Relaxed structures from a DFT study of Ag on Al's site in Al2SbAs (P-4m2)

They can include metastable forms and reference structures, such as a clean host or a free molecule. Learned potentials proposed many of the starting structures, and made any amorphous part.

A periodic cell (1 Ag, 23 Al, 12 As and 12 Sb atoms, charge -2), relaxed in r2SCAN+rVV10:
48
Lattice="-4.1789 -8.3578 -5.9181 4.1789 -8.3578 5.9181 -8.3578 4.1789 5.9181" pbc="T T T"
As -2.1 -10.407 -2.967
As -6.397 -6.264 -2.916
Al -2.052 -12.501 -1.615
Al -6.305 -8.314 -1.605
Al -2.041 -8.315 -1.602
Al -6.323 -4.211 -1.604
Al -2.048 -4.219 -1.606
Sb -8.362 -8.368 0.041
Sb 0.022 -8.368 0.033
Sb -4.175 -8.349 -0.03
Sb -4.177 -4.175 -0.04
Sb 0.013 -4.167 0.035
Sb -8.386 -4.146 0.017
Al -0.01 -10.512 1.536
Al 0.016 -2.022 1.54
Al -4.192 -10.445 1.569
Al -4.172 -6.253 1.562
Al 0.013 -6.267 1.596
Al -8.364 -6.243 1.597
Al -8.335 -2.081 1.643
Al -4.146 -2.092 1.571
Ag -0.006 -14.617 1.723
As -2.099 -10.466 2.938
As 2.058 -10.493 2.938
As -6.245 -6.249 2.941
As -6.265 -10.456 2.957
As -2.089 -6.266 2.954
As 2.075 -6.281 2.979
As -10.337 -2.088 3.008
As -6.212 -2.088 2.959
As -2.068 -2.069 2.951
Al -6.313 -12.568 4.326
Al -2.094 -8.377 4.306
Al 2.121 -8.411 4.307
Al -6.306 -8.341 4.313
Al -6.259 -4.173 4.325
Al -2.074 -4.162 4.312
Al -6.264 -0.003 4.334
Sb -8.363 -8.389 5.877
Sb -4.188 -8.377 5.901
Sb 0.008 -8.358 5.893
Sb -4.164 -4.18 5.926
Sb 0.017 -4.193 5.906
Al -4.211 -6.293 7.505
Al -0.03 -6.283 7.528
Al -4.197 -2.097 7.543
As -2.122 -6.292 8.86
Sb -4.193 -4.142 11.805

A periodic cell (1 Ag, 23 Al, 12 As and 12 Sb atoms), relaxed in r2SCAN+rVV10:
48
Lattice="-4.1789 -8.3578 -5.9181 4.1789 -8.3578 5.9181 -8.3578 4.1789 5.9181" pbc="T T T"
As -2.08 -10.387 -2.928
As -6.386 -6.258 -2.912
Al -2.139 -12.541 -1.647
Al -6.313 -8.298 -1.566
Al -2.065 -8.296 -1.568
Al -6.322 -4.216 -1.565
Al -2.073 -4.185 -1.555
Sb 0.017 -8.429 0.029
Sb -4.181 -8.328 -0.012
Sb -4.192 -4.165 0
Sb 0.009 -4.077 0.041
Sb -8.377 -8.335 0.052
Sb -8.384 -4.129 0.055
Al -4.154 -10.433 1.551
Al -0.021 -6.255 1.596
Al -8.363 -6.234 1.612
Al -4.177 -6.249 1.586
Al -4.161 -2.079 1.597
Ag 0.02 -14.606 1.731
Al -0.012 -10.577 1.654
Al -8.316 -2.055 1.661
Al 0.003 -1.933 1.666
As -6.241 -10.437 2.908
As -2.106 -10.477 2.977
As 2.087 -10.479 2.969
As -2.095 -6.261 2.963
As -6.26 -6.242 2.959
As -10.322 -2.055 3.031
As -6.221 -2.062 2.994
As -2.091 -2.041 2.988
Al -6.226 -12.498 4.288
Al -6.21 -8.361 4.27
Al -2.083 -8.363 4.315
Al 2.024 -8.352 4.278
Al -6.253 -4.164 4.33
Al -2.073 -4.158 4.314
Al -6.26 0.035 4.344
Sb -8.374 -12.417 5.804
Sb -8.352 -8.45 5.79
Sb -4.167 -8.361 5.922
Sb -0.012 -8.342 5.932
Sb -4.164 -4.17 5.917
Sb 0.003 -4.188 5.918
Al -4.198 -6.262 7.503
Al -0.036 -6.26 7.547
Al -4.185 -2.085 7.51
As -6.292 -2.094 8.842
As -2.133 -6.253 8.883

A periodic cell (1 Ag, 23 Al, 12 As and 12 Sb atoms, atomic moments summing to 1 μB), relaxed in r2SCAN+rVV10:
48
Lattice="-4.1789 -8.3578 -5.9181 4.1789 -8.3578 5.9181 -8.3578 4.1789 5.9181" pbc="T T T"
Ag -4.171 -6.258 -4.076
As -6.452 -6.274 -2.971
Al -2.099 -12.551 -1.588
Al -6.3 -8.345 -1.625
Al -2.061 -8.341 -1.615
Al -6.307 -4.203 -1.636
Al -2.065 -4.201 -1.611
Sb -4.182 -8.342 -0.051
Sb -4.186 -4.191 -0.054
Sb -8.36 -8.359 0.012
Sb -8.357 -4.169 0.008
Sb 0.01 -4.153 0.013
Al -4.192 -10.432 1.549
Al -0.015 -10.478 1.63
Al -8.35 -6.265 1.59
Al -4.184 -6.266 1.561
Al -0.001 -6.27 1.602
Al -8.245 -2.083 1.593
Al -4.144 -2.104 1.552
Al 0.026 -2.058 1.637
As -2.123 -10.454 2.943
As -6.265 -10.442 2.937
As -2.099 -6.267 2.937
As -2.081 -2.088 2.948
As 2.073 -10.456 2.973
As -10.421 -6.269 2.979
As -6.258 -6.269 2.952
As 2.085 -6.273 2.959
As -10.256 -2.093 2.968
As -6.188 -2.09 2.963
Al -6.261 -12.514 4.317
Al -6.254 -8.368 4.313
Al -2.095 -8.36 4.293
Al 2.079 -8.357 4.33
Al -6.248 -4.181 4.31
Al -2.095 -4.177 4.3
Al -6.262 0.002 4.324
Sb -8.351 -12.515 5.917
Sb -8.347 -8.376 5.905
Sb -4.165 -8.358 5.909
Sb -0.019 -8.355 5.904
Sb -8.338 -4.205 5.919
Sb -4.171 -4.184 5.92
Sb -0.02 -4.185 5.908
Al -4.221 -6.274 7.507
Al -0.122 -6.27 7.505
Al -4.188 -2.095 7.511
As -2.165 -6.263 8.895

A periodic cell (1 Ag, 23 Al, 12 As and 12 Sb atoms, charge +2), relaxed in r2SCAN+rVV10:
48
Lattice="-4.1789 -8.3578 -5.9181 4.1789 -8.3578 5.9181 -8.3578 4.1789 5.9181" pbc="T T T"
As -6.336 -6.247 -2.828
Al -2.139 -12.561 -1.664
Al -2.124 -8.361 -1.572
Al -6.316 -8.333 -1.562
Al -2.102 -4.152 -1.578
Al -6.286 -4.169 -1.547
Sb -4.16 -12.541 0.006
Sb -4.202 -8.351 0.031
Sb 0.001 -8.435 0.011
Sb -4.178 -4.164 0.037
Sb -8.389 -4.168 0.051
Al -4.163 -10.457 1.586
Al -8.355 -6.263 1.613
Al -4.168 -6.259 1.61
Al -0.022 -6.267 1.598
Al -8.36 -2.079 1.623
Al -4.175 -2.078 1.614
Ag 0.013 -14.638 1.704
Al -0.021 -10.576 1.66
Al -0.009 -1.959 1.671
As -6.262 -10.468 2.915
As -2.103 -10.464 2.991
As -6.264 -6.275 2.954
As -2.086 -6.261 2.964
As -10.437 -6.237 2.971
As -6.255 -2.098 2.993
As -2.096 -2.05 2.998
As -10.342 -2.079 3.094
Al 2.038 -8.359 4.25
Al -6.203 -12.543 4.253
Al -6.205 -8.39 4.253
Al -2.062 -8.352 4.314
Al -6.274 -4.204 4.308
Al -2.075 -4.17 4.309
Al -6.266 0.009 4.284
Sb -8.355 -12.448 5.808
Sb -8.343 -8.46 5.815
Sb -4.16 -8.379 5.918
Sb 0.023 -8.36 5.935
Sb -4.168 -4.187 5.906
Sb -8.339 0.085 5.932
Sb -4.229 -0.003 5.969
Al -4.173 -6.283 7.481
Al 0.038 -6.268 7.508
Al -4.19 -2.116 7.509
As -6.293 -2.103 8.827
As -6.25 -6.297 8.859
As -2.076 -6.28 8.851

A periodic cell (1 Ag, 23 Al, 12 As and 12 Sb atoms, charge -1, atomic moments summing to 0.5 μB), relaxed in r2SCAN+rVV10:
48
Lattice="-4.1789 -8.3578 -5.9181 4.1789 -8.3578 5.9181 -8.3578 4.1789 5.9181" pbc="T T T"
As -2.087 -10.404 -2.951
As -6.391 -6.265 -2.92
Al -2.101 -12.528 -1.639
Al -6.308 -8.311 -1.591
Al -2.051 -8.314 -1.587
Al -6.321 -4.218 -1.59
Al -2.056 -4.212 -1.583
Sb -8.368 -8.361 0.04
Sb 0.02 -8.415 0.029
Sb -4.177 -8.344 -0.025
Sb -4.182 -4.174 -0.026
Sb -8.382 -4.146 0.031
Sb 0.014 -4.129 0.038
Al -0.011 -10.555 1.596
Al -4.174 -10.445 1.554
Al -4.174 -6.256 1.569
Al -0.004 -6.273 1.585
Al -8.362 -6.248 1.598
Al -8.326 -2.077 1.646
Al -4.152 -2.09 1.578
Al 0.012 -1.985 1.601
Ag 0.008 -14.624 1.719
As -6.253 -10.455 2.927
As -6.252 -6.254 2.946
As 2.07 -6.284 2.946
As -2.104 -10.477 2.954
As 2.074 -10.495 2.952
As -2.091 -6.269 2.952
As -10.328 -2.081 3.018
As -6.216 -2.085 2.97
As -2.079 -2.06 2.964
Al -6.264 -12.543 4.298
Al -6.257 -8.36 4.285
Al -2.09 -8.374 4.305
Al 2.071 -8.387 4.286
Al -6.258 -4.177 4.323
Al -2.075 -4.166 4.306
Al -6.263 0.005 4.334
Sb -8.361 -8.423 5.824
Sb -4.179 -8.377 5.907
Sb -0.002 -8.354 5.906
Sb -4.164 -4.184 5.916
Sb 0.008 -4.198 5.906
Al -4.205 -6.286 7.499
Al -0.035 -6.278 7.533
Al -4.192 -2.1 7.521
As -2.128 -6.283 8.866
Sb -4.191 -4.116 11.751

A periodic cell (1 Ag, 23 Al, 12 As and 12 Sb atoms, charge +1, atomic moments summing to 0.5 μB), relaxed in r2SCAN+rVV10:
48
Lattice="-4.1789 -8.3578 -5.9181 4.1789 -8.3578 5.9181 -8.3578 4.1789 5.9181" pbc="T T T"
As -2.081 -10.395 -2.937
As -6.364 -6.247 -2.866
Al -2.14 -12.544 -1.655
Al -6.314 -8.315 -1.564
Al -2.096 -8.326 -1.562
Al -6.306 -4.184 -1.555
Al -2.087 -4.158 -1.562
Sb -4.171 -12.535 -0.001
Sb 0.01 -8.424 0.021
Sb -4.196 -8.333 0.012
Sb -4.187 -4.156 0.018
Sb 0.017 -4.08 0.029
Sb -8.394 -8.337 0.052
Sb -8.386 -4.141 0.054
Al -4.158 -10.439 1.567
Al -0.023 -6.255 1.598
Al -8.359 -6.24 1.616
Al -4.176 -6.247 1.598
Al -8.34 -2.056 1.64
Al -4.172 -2.071 1.606
Ag 0.019 -14.609 1.717
Al -0.015 -10.566 1.66
Al -0.004 -1.938 1.668
As -6.25 -10.443 2.911
As -2.105 -10.464 2.984
As -2.094 -6.255 2.963
As -6.263 -6.249 2.959
As -6.243 -2.072 2.994
As -2.097 -2.041 2.99
As -10.331 -2.062 3.074
Al -6.215 -12.509 4.272
Al -6.209 -8.367 4.263
Al -2.074 -8.351 4.314
Al 2.029 -8.346 4.267
Al -6.261 -4.175 4.322
Al -2.078 -4.158 4.312
Al -6.263 0.031 4.314
Sb -8.366 -12.423 5.806
Sb -8.351 -8.441 5.803
Sb -4.165 -8.358 5.918
Sb 0.003 -8.346 5.933
Sb -4.166 -4.17 5.915
Al -4.183 -6.263 7.494
Al 0 -6.255 7.522
Al -4.187 -2.091 7.511
As -6.293 -2.091 8.834
As -6.257 -6.289 8.876
As -2.101 -6.255 8.87

A periodic cell (1 Ag, 23 Al, 12 As and 12 Sb atoms, charge +1, atomic moments summing to 1.5 μB), relaxed in r2SCAN+rVV10:
48
Lattice="-4.1789 -8.3578 -5.9181 4.1789 -8.3578 5.9181 -8.3578 4.1789 5.9181" pbc="T T T"
Ag -4.178 -6.241 -4.099
As -6.444 -6.252 -2.912
Al -2.099 -12.536 -1.592
Al -6.296 -8.344 -1.606
Al -2.081 -8.344 -1.598
Al -6.289 -4.16 -1.619
Al -2.081 -4.161 -1.601
Sb 0.011 -16.678 0.018
Sb -4.19 -12.52 0
Sb -8.376 -8.344 0.021
Sb -4.188 -8.333 -0.019
Sb -8.369 -4.164 0.022
Sb -4.186 -4.171 -0.017
Sb 0.01 -4.133 0.019
Al -0.015 -10.458 1.643
Al -4.191 -10.424 1.571
Al -8.353 -6.255 1.605
Al -4.183 -6.255 1.586
Al -0.001 -6.252 1.615
Al -8.272 -2.067 1.596
Al -4.154 -2.08 1.574
Al 0.015 -2.044 1.654
As -6.27 -10.431 2.946
As -2.094 -6.248 2.949
As -2.12 -10.429 2.96
As 2.087 -10.435 2.97
As -10.425 -6.255 2.984
As -6.263 -6.259 2.961
As 2.09 -6.256 2.96
As -10.272 -2.078 3.018
As -6.207 -2.078 2.975
As -2.088 -2.073 2.967
Al -6.255 -12.507 4.299
Al -6.251 -8.358 4.311
Al -2.087 -8.336 4.303
Al 2.085 -8.339 4.32
Al -6.26 -4.173 4.311
Al -2.096 -4.165 4.309
Al -6.269 0.016 4.313
Sb -8.345 -8.358 5.925
Sb -4.162 -8.345 5.917
Sb -0.004 -8.343 5.917
Sb -8.339 -4.185 5.93
Sb -4.176 -4.166 5.924
Al -4.209 -6.259 7.501
Al -0.093 -6.252 7.496
Al -4.186 -2.084 7.516
As -2.145 -6.252 8.892

A periodic cell (1 Ag, 47 Al, 24 As and 24 Sb atoms), relaxed in r2SCAN+rVV10:
96
Lattice="0 8.3578 11.8363 8.3578 -12.5367 0 8.3578 12.5367 0" pbc="T T T"
Sb 8.352 -4.275 0.033
Sb 4.169 -4.172 0.018
Sb 12.527 -4.172 0.018
Sb 4.171 0.024 0.016
Sb 8.349 -0.014 0.028
Sb 12.518 0.017 0.01
Sb 4.176 4.164 0.008
Sb 8.35 4.199 0.003
Sb 12.525 4.162 0.008
Sb 8.345 8.472 0.021
Al 8.354 -6.424 1.636
Al 4.17 -2.072 1.599
Al 8.353 -2.133 1.624
Al 12.534 -2.074 1.599
Al 4.205 2.098 1.645
Al 8.355 2.098 1.626
Al 12.505 2.09 1.64
Al 4.171 6.258 1.592
Al 8.351 6.314 1.601
Al 12.534 6.257 1.59
Al 8.349 10.602 1.648
Ag 8.361 -10.439 1.736
As 6.255 -6.313 2.973
As 10.448 -6.307 2.976
As 6.254 -2.098 2.975
As 10.447 -2.099 2.975
As 2.198 2.11 3.012
As 6.292 2.095 2.979
As 10.416 2.089 2.977
As 14.512 2.088 3.004
As 6.262 6.278 2.961
As 10.439 6.276 2.959
As 6.253 10.491 2.984
As 10.445 10.497 2.982
Al 6.258 -4.205 4.321
Al 10.441 -4.201 4.325
Al 6.261 0.002 4.337
Al 10.439 0 4.337
Al 2.112 0.06 4.349
Al 14.582 4.131 4.347
Al 6.268 4.184 4.335
Al 10.433 4.181 4.331
Al 6.269 8.373 4.319
Al 10.429 8.374 4.314
Al 14.581 0.051 4.354
Al 2.126 4.146 4.364
Sb 8.347 -4.191 5.917
Sb 4.18 0.002 5.95
Sb 8.349 0.002 5.931
Sb 8.35 4.191 5.936
Sb 16.706 4.168 5.91
Sb 4.181 8.353 5.914
Sb 8.349 8.367 5.926
Sb 12.515 8.353 5.909
Sb 8.348 12.561 5.915
Sb 12.512 -0.007 5.955
Sb 4.199 4.201 5.962
Sb 12.503 4.185 5.952
Al 8.352 -6.282 7.509
Al 8.352 -2.098 7.508
Al 4.175 2.094 7.532
Al 8.354 2.091 7.525
Al 12.534 2.093 7.53
Al 4.202 6.283 7.54
Al 8.352 6.275 7.531
Al 12.503 6.274 7.525
Al 4.19 10.436 7.512
Al 12.514 10.437 7.505
Al 8.353 10.467 7.511
Al 8.354 14.637 7.527
As 6.242 -2.103 8.845
As 10.458 -2.103 8.848
As 6.263 2.095 8.89
As 10.444 2.099 8.886
As 2.088 6.269 8.874
As 6.279 6.274 8.914
As 10.425 6.272 8.908
As 14.609 6.262 8.864
As 6.272 10.446 8.887
As 10.431 10.448 8.885
As 6.267 14.639 8.897
As 10.437 14.641 8.897
Al 6.227 -0.028 10.21
Al 10.478 -0.021 10.206
Al 2.106 8.372 10.224
Al 14.58 8.361 10.213
Al 6.258 12.543 10.246
Al 10.445 12.542 10.245
Al 2.084 4.197 10.256
Al 6.264 4.17 10.265
Al 10.439 4.171 10.262
Al 14.612 4.196 10.254
Al 6.265 8.365 10.265
Al 10.431 8.362 10.258
Sb 8.335 -4.06 11.748
Sb 8.355 -0.117 11.733

A periodic cell (1 Ag, 47 Al, 24 As and 24 Sb atoms, charge -2), relaxed in r2SCAN+rVV10:
96
Lattice="0 8.3578 11.8363 8.3578 -12.5367 0 8.3578 12.5367 0" pbc="T T T"
Sb 8.355 -12.495 0.012
Sb 8.358 -4.161 0.011
Sb 8.356 0.012 0.005
Sb 8.357 8.344 0.004
Al 8.357 -6.314 1.531
Al 8.358 10.487 1.541
Al 4.172 -2.075 1.591
Al 8.358 -2.075 1.601
Al 12.544 -2.075 1.59
Al 4.199 2.088 1.632
Al 8.356 2.092 1.607
Al 12.514 2.087 1.63
Al 4.168 6.256 1.583
Al 8.357 6.255 1.587
Al 12.545 6.255 1.583
Ag 8.356 -10.444 1.755
As 6.276 -6.282 2.944
As 10.436 -6.282 2.944
As 6.264 -2.088 2.964
As 10.451 -2.088 2.964
As 2.215 2.086 3.01
As 6.298 2.088 2.967
As 10.415 2.087 2.966
As 14.497 2.087 3.009
As 6.264 6.27 2.952
As 10.448 6.27 2.953
As 6.274 10.463 2.952
As 10.44 10.463 2.951
Al 6.271 -4.198 4.31
Al 10.441 -4.198 4.31
Al 2.126 0.036 4.315
Al 6.267 0.001 4.338
Al 10.448 0.001 4.338
Al 14.588 0.036 4.314
Al 2.117 4.143 4.301
Al 14.592 4.144 4.302
Al 6.265 4.18 4.323
Al 10.448 4.179 4.321
Al 6.265 8.374 4.306
Al 10.448 8.374 4.307
Sb 8.355 -8.369 5.877
Sb 8.356 -4.186 5.921
Sb 4.188 -0.028 5.949
Sb 8.358 -0.007 5.935
Sb 12.527 -0.029 5.95
Sb 4.184 4.204 5.923
Sb 8.358 4.188 5.916
Sb 12.527 4.203 5.924
Sb 4.177 8.358 5.909
Sb 8.357 8.364 5.911
Sb 12.537 8.357 5.911
Sb 8.357 12.545 5.885
Al 8.357 -6.298 7.499
Al 8.357 -2.101 7.538
Al 4.181 2.1 7.497
Al 8.357 2.099 7.521
Al 12.534 2.099 7.497
Al 4.196 6.273 7.518
Al 8.355 6.277 7.516
Al 12.516 6.271 7.519
Al 4.147 10.43 7.54
Al 12.567 10.43 7.539
Al 8.357 10.468 7.5
Al 8.357 14.628 7.492
As 6.277 -2.106 8.908
As 10.436 -2.104 8.908
As 6.254 2.104 8.868
As 10.459 2.104 8.867
As 2.1 6.254 8.858
As 6.275 6.287 8.891
As 10.435 6.286 8.889
As 14.612 6.254 8.857
As 6.266 10.448 8.873
As 10.447 10.448 8.873
As 6.267 14.622 8.866
As 10.447 14.623 8.866
Al 2.082 4.175 10.231
Al 6.274 4.185 10.241
Al 10.44 4.184 10.24
Al 14.63 4.175 10.23
Al 6.254 12.539 10.242
Al 10.458 12.539 10.241
Al 6.317 0.018 10.252
Al 10.395 0.019 10.254
Al 2.03 8.322 10.261
Al 14.679 8.32 10.262
Al 6.257 8.371 10.258
Al 10.45 8.37 10.256
Sb 8.357 -0.052 11.834
Sb 4.175 4.182 11.832
Sb 12.539 4.182 11.832
Sb 4.157 8.372 11.831
Sb 12.55 8.371 11.829
Sb 4.162 12.518 11.827
Sb 8.357 12.524 11.827
Sb 12.551 12.518 11.826

A periodic cell (1 Ag, 47 Al, 24 As and 24 Sb atoms, charge -1, atomic moments summing to 0.5 μB), relaxed in r2SCAN+rVV10:
96
Lattice="0 8.3578 11.8363 8.3578 -12.5367 0 8.3578 12.5367 0" pbc="T T T"
Sb 4.175 -4.174 0.01
Sb 8.354 -4.234 0.025
Sb 12.537 -4.175 0.009
Sb 4.171 0.016 0.008
Sb 8.357 -0.011 0.02
Sb 12.538 0.013 0.006
Sb 4.176 4.158 0.003
Sb 8.356 4.192 0.005
Sb 12.536 4.157 0.002
Sb 8.357 8.422 0.013
Al 8.356 -6.375 1.599
Al 4.173 -2.074 1.6
Al 8.357 -2.115 1.609
Al 12.541 -2.076 1.6
Al 4.209 2.089 1.641
Al 8.356 2.094 1.607
Al 12.504 2.087 1.639
Al 4.172 6.256 1.59
Al 8.356 6.298 1.591
Al 12.54 6.255 1.589
Al 8.356 10.554 1.602
Ag 8.359 -10.443 1.746
As 6.263 -6.3 2.965
As 10.448 -6.3 2.966
As 6.264 -2.094 2.97
As 10.448 -2.093 2.97
As 2.213 2.094 3.013
As 6.302 2.09 2.975
As 10.411 2.089 2.973
As 14.501 2.092 3.011
As 6.267 6.273 2.957
As 10.445 6.273 2.957
As 6.267 10.48 2.972
As 10.445 10.481 2.971
Al 6.268 -4.2 4.317
Al 10.442 -4.199 4.317
Al 2.123 0.048 4.339
Al 6.267 0.001 4.34
Al 10.445 0.001 4.34
Al 14.588 0.047 4.338
Al 2.125 4.14 4.337
Al 14.588 4.138 4.335
Al 6.269 4.182 4.331
Al 10.443 4.181 4.329
Al 6.272 8.372 4.312
Al 10.439 8.373 4.311
Sb 8.356 -8.368 5.898
Sb 8.355 -4.189 5.919
Sb 8.356 -0.004 5.933
Sb 4.197 4.199 5.946
Sb 8.357 4.187 5.926
Sb 12.517 4.2 5.942
Sb 4.183 8.347 5.909
Sb 12.528 8.347 5.909
Sb 8.356 8.366 5.92
Sb 8.356 12.55 5.903
Sb 4.19 -0.014 5.955
Sb 12.522 -0.015 5.955
Al 8.356 -6.288 7.506
Al 8.356 -2.1 7.52
Al 4.179 2.098 7.519
Al 8.357 2.094 7.522
Al 12.534 2.099 7.517
Al 4.203 6.274 7.532
Al 8.356 6.277 7.523
Al 12.509 6.273 7.53
Al 4.173 10.428 7.522
Al 12.538 10.429 7.521
Al 8.356 10.467 7.507
Al 8.357 14.631 7.511
As 6.26 -2.105 8.871
As 10.451 -2.104 8.873
As 6.262 2.096 8.881
As 10.451 2.097 8.881
As 2.098 6.261 8.865
As 6.282 6.28 8.905
As 10.429 6.278 8.903
As 14.613 6.26 8.864
As 6.27 10.447 8.882
As 10.441 10.447 8.881
As 6.269 14.63 8.883
As 10.443 14.631 8.884
Al 6.261 -0.009 10.226
Al 10.45 -0.008 10.228
Al 2.087 4.186 10.244
Al 14.625 4.185 10.244
Al 2.085 8.348 10.234
Al 14.624 8.346 10.232
Al 6.263 12.54 10.247
Al 10.449 12.54 10.246
Al 6.269 4.176 10.254
Al 10.441 4.176 10.255
Al 6.267 8.368 10.264
Al 10.443 8.366 10.261
Sb 8.355 -4.094 11.78
Sb 8.356 -0.085 11.772

The host's own cell (2 Al, 1 As and 1 Sb atoms), relaxed in HSE06 with the lattice held:
4
Lattice="4.1789 0 0 0 4.1789 0 0 0 5.9181" pbc="T T T"
Sb 0 0 0
Al 0 2.089 1.591
As 2.089 2.089 2.959
Al 2.089 0 4.328

A periodic cell (1 Ag, 23 Al, 12 As and 12 Sb atoms, charge -1, net moment 1 μB), relaxed in HSE06:
48
Lattice="-4.1789 -8.3578 -5.9181 4.1789 -8.3578 5.9181 -8.3578 4.1789 5.9181" pbc="T T T"
As -2.09 -10.401 -2.951
As -6.392 -6.265 -2.915
Al -2.104 -12.528 -1.642
Al -6.311 -8.31 -1.588
Al -2.045 -8.313 -1.583
Al -6.328 -4.219 -1.587
Al -2.052 -4.212 -1.578
Sb -8.37 -8.363 0.043
Sb 0.022 -8.416 0.035
Sb -4.176 -8.342 -0.027
Sb -4.185 -4.177 -0.03
Sb -8.385 -4.141 0.039
Sb 0.017 -4.123 0.041
Al -0.01 -10.559 1.593
Al -4.174 -10.443 1.552
Al -4.172 -6.255 1.566
Al -0.003 -6.271 1.581
Al -8.364 -6.248 1.599
Al -4.149 -2.094 1.577
Al 0.012 -1.98 1.599
Ag 0.008 -14.625 1.715
Al -8.328 -2.076 1.654
As -6.252 -10.456 2.929
As -6.251 -6.255 2.94
As 2.069 -6.285 2.946
As -2.104 -10.479 2.952
As 2.071 -10.497 2.954
As -2.09 -6.27 2.951
As -10.327 -2.08 3.025
As -6.212 -2.083 2.969
As -2.077 -2.058 2.965
Al -6.26 -12.546 4.296
Al -6.253 -8.36 4.284
Al -2.088 -8.375 4.305
Al 2.067 -8.388 4.284
Al -6.26 -4.178 4.321
Al -2.075 -4.166 4.306
Al -6.262 0.008 4.333
Sb -8.363 -8.422 5.815
Sb -4.175 -8.382 5.911
Sb -0.002 -8.354 5.911
Sb -4.166 -4.182 5.915
Sb 0.008 -4.198 5.909
Al -4.21 -6.285 7.497
Al -0.032 -6.278 7.536
Al -4.191 -2.101 7.522
As -2.131 -6.283 8.859
Sb -4.191 -4.118 11.742

A periodic cell (1 Ag, 23 Al, 12 As and 12 Sb atoms, charge -2), relaxed in HSE06:
48
Lattice="-4.1789 -8.3578 -5.9181 4.1789 -8.3578 5.9181 -8.3578 4.1789 5.9181" pbc="T T T"
As -2.105 -10.404 -2.969
As -6.398 -6.265 -2.912
Al -2.052 -12.498 -1.618
Al -6.308 -8.315 -1.601
Al -2.033 -8.315 -1.599
Al -6.333 -4.211 -1.604
Al -2.04 -4.218 -1.602
Sb -4.179 -4.175 -0.05
Sb -8.365 -8.369 0.045
Sb 0.024 -8.369 0.039
Sb -4.171 -8.347 -0.031
Sb 0.017 -4.168 0.042
Sb -8.389 -4.14 0.026
Al -0.009 -10.517 1.53
Al 0.017 -2.019 1.533
Al -4.193 -10.444 1.568
Al -4.17 -6.25 1.557
Al 0.016 -6.268 1.597
Al -8.366 -6.242 1.6
Al -8.337 -2.079 1.65
Al -4.143 -2.095 1.569
Ag -0.005 -14.621 1.717
As -2.098 -10.467 2.935
As 2.052 -10.494 2.939
As -6.242 -6.251 2.935
As -2.065 -2.067 2.948
As -6.265 -10.455 2.962
As -2.089 -6.268 2.953
As 2.079 -6.282 2.983
As -10.335 -2.087 3.015
As -6.209 -2.086 2.958
Al -6.312 -12.57 4.327
Al -2.092 -8.379 4.308
Al 2.124 -8.413 4.307
Al -6.308 -8.339 4.316
Al -6.264 -4.175 4.322
Al -2.074 -4.161 4.31
Al -6.266 0.001 4.333
Sb -8.368 -8.393 5.873
Sb -4.187 -8.38 5.904
Sb 0.012 -8.357 5.896
Sb -4.167 -4.182 5.922
Sb 0.019 -4.193 5.906
Al -4.218 -6.293 7.505
Al -0.029 -6.282 7.529
Al -4.196 -2.1 7.543
As -2.126 -6.291 8.852
Sb -4.192 -4.141 11.8

A periodic cell (1 Ag, 23 Al, 12 As and 12 Sb atoms, charge +2), relaxed in HSE06:
48
Lattice="-4.1789 -8.3578 -5.9181 4.1789 -8.3578 5.9181 -8.3578 4.1789 5.9181" pbc="T T T"
As -6.349 -6.249 -2.802
Al -2.143 -12.565 -1.663
Al -2.131 -8.373 -1.565
Al -6.316 -8.345 -1.557
Al -2.105 -4.14 -1.575
Al -6.285 -4.159 -1.542
Sb -4.162 -12.541 0.003
Sb -4.205 -8.355 0.037
Sb 0 -8.442 0.013
Sb -4.177 -4.162 0.041
Sb -8.389 -4.165 0.056
Al -4.163 -10.462 1.585
Al -8.355 -6.263 1.612
Al -4.168 -6.26 1.609
Al -0.021 -6.27 1.596
Al -8.362 -2.073 1.618
Al -4.175 -2.074 1.612
Ag 0.005 -14.634 1.709
Al -0.021 -10.587 1.659
Al -0.013 -1.948 1.67
As -6.261 -10.465 2.913
As -2.102 -10.461 2.989
As -6.264 -6.273 2.951
As -2.085 -6.265 2.962
As -10.439 -6.242 2.968
As -6.256 -2.101 2.991
As -2.1 -2.059 2.999
As -10.331 -2.079 3.118
Al -6.19 -12.54 4.246
Al -6.193 -8.389 4.25
Al -2.064 -8.352 4.32
Al 2.033 -8.357 4.253
Al -6.275 -4.206 4.31
Al -2.079 -4.177 4.316
Al -6.265 0.009 4.277
Sb -8.346 -12.436 5.786
Sb -8.338 -8.464 5.792
Sb -4.158 -8.375 5.918
Sb 0.019 -8.359 5.935
Sb -4.173 -4.186 5.909
Sb -8.332 0.088 5.934
Sb -4.236 -0.004 5.971
Al -4.17 -6.28 7.475
Al 0.041 -6.266 7.5
Al -4.19 -2.117 7.508
As -2.071 -6.278 8.849
As -6.293 -2.106 8.827
As -6.247 -6.291 8.854

A periodic cell (1 Ag, 23 Al, 12 As and 12 Sb atoms, charge +2), relaxed in HSE06:
48
Lattice="-4.1789 -8.3578 -5.9181 4.1789 -8.3578 5.9181 -8.3578 4.1789 5.9181" pbc="T T T"
Ag -4.17 -6.268 -4.112
As -6.475 -6.263 -2.844
Al -2.141 -12.576 -1.624
Al -6.288 -8.378 -1.567
Al -2.116 -8.378 -1.582
Al -6.266 -4.153 -1.574
Al -2.105 -4.143 -1.577
Sb -4.189 -8.348 0.009
Sb -8.371 -4.179 0.031
Sb -4.179 -4.178 0.02
Al -4.163 -10.454 1.561
Al -8.354 -6.272 1.601
Al -4.179 -6.27 1.6
Al -0.021 -6.266 1.599
Al -8.266 -2.077 1.594
Al -4.158 -2.08 1.587
Al -0.016 -10.535 1.673
Al -0.001 -2.002 1.69
As -6.253 -10.453 2.909
As -2.109 -10.455 2.974
As -10.428 -6.265 2.978
As -6.273 -6.283 2.961
As -2.091 -6.27 2.957
As -6.213 -2.088 2.983
As -2.097 -2.079 2.982
As -10.233 -2.084 3.074
Al -6.207 -12.512 4.269
Al -6.209 -8.4 4.288
Al -2.068 -8.354 4.322
Al 2.049 -8.34 4.29
Al -6.257 -4.194 4.304
Al -2.087 -4.185 4.317
Al -6.259 0.014 4.299
Sb -8.341 -12.47 5.861
Sb -8.349 -8.43 5.852
Sb -4.157 -8.366 5.91
Sb 0.011 -8.359 5.92
Sb -8.349 -4.239 5.905
Sb -4.178 -4.186 5.905
Sb -0.006 -4.188 5.915
Sb -4.211 0.006 5.943
Sb -8.342 0.076 5.914
Al -4.198 -6.271 7.476
Al -0.078 -6.268 7.487
Al -4.18 -2.107 7.488
As -6.279 -2.097 8.834
As -6.258 -6.275 8.873
As -2.143 -6.261 8.877
